At the rMGGAC level, CdK$_2$GeO$_4$ (I$\bar{4}$, #82) (remark: doubtful) shows a direction-averaged hole mass m$_h$ (harmonic mean) of 5.524 m0.
According to GGA-PBEsol, Rb$_3$SiH$_7$ (P4/mbm, #127) (fixed K$_3$SiH$_7$ cell) has a direction-averaged hole mass m$_h$ (harmonic mean) of 0.717 m0.
According to vdW-DF3-opt2, BaSrHfS4 (Cmmm) (+0.5% biaxial strain in the (001) plane) (remark: doubtful) has a direction-averaged hole mass m$_h$ (harmonic mean) of 0.848 m0.
According to WC, Cu$_2$YLaO$_4$ (P$\bar{3}$m1, #164) (remark: doubtful) has a direction-averaged hole mass m$_h$ (harmonic mean) of 2.299 m0.